[r²SCAN-D4//ωB97X-D3(BJ)] gaseous WF, name: tungsten monofluoride: electronic energy of the S = 3/2 state relative to the S = 5/2 state = 0.57 eV
[B2GP-PLYP-D3(BJ)//ωB97X-D3(BJ)] gaseous ReBr3⁻, sextet, anion of: rhenium tribromide: electronic energy of the S = 3/2 state relative to the S = 5/2 state = 0.18 eV
[B2GP-PLYP-D3(BJ)//ωB97X-D3(BJ)] gaseous Mo(OAc)2⁻, sextet, anion of: bis(acetato)molybdenum (remark: a ground state's spin is unsure): electronic energy of the S = 3/2 state relative to the S = 5/2 state = 0.17 eV
[PBE0-D3(BJ)//ωB97X-D3(BJ)] gaseous MoMeF⁻, sextet, anion of: fluoro(methyl)molybdenum (remark: a ground state's spin is unsure): electronic energy of the S = 3/2 state relative to the S = 5/2 state = 0.36 eV
[r²SCAN-D4//ωB97X-D3(BJ)] gaseous CoF2(OH)⁺, sextet, cation of: difluoro(hydroxo)cobalt (remark: the quartet is spin-contaminated, so the true gap may differ much; a ground state's spin is unsure): electronic energy of the S = 3/2 state relative to the S = 5/2 state = 0.26 eV
[r²SCAN-D4//ωB97X-D3(BJ)] gaseous Cr(CO)4⁺, sextet, cation of: tetracarbonylchromium (remark: a ground state's spin is unsure): electronic energy of the S = 3/2 state relative to the S = 5/2 state = -0.15 eV
[PBE0-D3(BJ)//ωB97X-D3(BJ)] gaseous Mn(allyl)⁺, sextet, cation of: (allyl)manganese (remark: the quartet is spin-contaminated, so the true gap may differ much): electronic energy of the S = 3/2 state relative to the S = 5/2 state = 0.45 eV
[B2GP-PLYP-D3(BJ)//ωB97X-D3(BJ)] gaseous Mo(C2H4)(CO)⁺, sextet, cation of: carbonyl(ethylene)molybdenum (remark: a ground state's spin is unsure): electronic energy of the S = 3/2 state relative to the S = 5/2 state = 0.02 eV
[ωB97M-V//ωB97X-D3(BJ)] gaseous FeS2⁻, sextet, anion of: iron disulfide (remark: the quartet is spin-contaminated, so the true gap may differ much): electronic energy of the S = 3/2 state relative to the S = 5/2 state = 0.30 eV
[B2GP-PLYP-D3(BJ)//ωB97X-D3(BJ)] gaseous FeCl2(CO)2⁺, sextet, cation of: dicarbonyldichloroiron (remark: a ground state's spin is unsure): electronic energy of the S = 3/2 state relative to the S = 5/2 state = 0.30 eV
[r²SCAN-D4//ωB97X-D3(BJ)] gaseous Mo(NH3)⁻, sextet, anion of: amminemolybdenum (remark: the quartet is spin-contaminated, so the true gap may differ much; the ion is at best metastable): electronic energy of the S = 3/2 state relative to the S = 5/2 state = 0.77 eV
[PBE0-D3(BJ)//ωB97X-D3(BJ)] gaseous WI2⁻, sextet, anion of: tungsten diiodide: electronic energy of the S = 3/2 state relative to the S = 5/2 state = 0.82 eV
[r²SCAN-D4//ωB97X-D3(BJ)] gaseous Mo(NMe2), name: (dimethylamido)molybdenum: electronic energy of the S = 3/2 state relative to the S = 5/2 state = 0.85 eV
[PBE0-D3(BJ)//ωB97X-D3(BJ)] gaseous MoF(OH)⁻, sextet, anion of: fluoro(hydroxo)molybdenum (remark: a ground state's spin is unsure): electronic energy of the S = 3/2 state relative to the S = 5/2 state = 0.20 eV
[B2GP-PLYP-D3(BJ)//ωB97X-D3(BJ)] gaseous Mo(PF3)2⁺, sextet, cation of: bis(trifluorophosphine)molybdenum (remark: a ground state's spin is unsure): electronic energy of the S = 3/2 state relative to the S = 5/2 state = 0.13 eV
[B2GP-PLYP-D3(BJ)//ωB97X-D3(BJ)] gaseous FeOCl, name: chlorooxoiron (remark: the quartet is spin-contaminated, so the true gap may differ much; a ground state's spin is unsure): electronic energy of the S = 3/2 state relative to the S = 5/2 state = 0.66 eV
[PBE0-D3(BJ)//ωB97X-D3(BJ)] gaseous WClBr⁻, sextet, anion of: bromochlorotungsten (remark: a ground state's spin is unsure; the ion may have a lower form): electronic energy of the S = 3/2 state relative to the S = 5/2 state = 0.43 eV
[ωB97M-V//ωB97X-D3(BJ)] gaseous MoHF⁻, sextet, anion of: fluorohydridomolybdenum: electronic energy of the S = 3/2 state relative to the S = 5/2 state = 0.43 eV
[B2GP-PLYP-D3(BJ)//ωB97X-D3(BJ)] gaseous MoCl(NH2)⁻, sextet, anion of: amidochloromolybdenum (remark: a ground state's spin is unsure): electronic energy of the S = 3/2 state relative to the S = 5/2 state = 0.17 eV
[B2GP-PLYP-D3(BJ)//ωB97X-D3(BJ)] gaseous MoCl(NMe2)⁻, sextet, anion of: chloro(dimethylamido)molybdenum (remark: a ground state's spin is unsure): electronic energy of the S = 3/2 state relative to the S = 5/2 state = 0.10 eV
[PBE0-D3(BJ)//ωB97X-D3(BJ)] gaseous Mo(CO)(PH3)⁺, sextet, cation of: carbonyl(phosphine)molybdenum: electronic energy of the S = 3/2 state relative to the S = 5/2 state = 0.29 eV
[B2GP-PLYP-D3(BJ)//ωB97X-D3(BJ)] gaseous Fe(iPr-amd), name: (N,N'-diisopropylacetamidinato)iron (remark: the quartet is spin-contaminated, so the true gap may differ much; a ground state's spin is unsure): electronic energy of the S = 3/2 state relative to the S = 5/2 state = 0.49 eV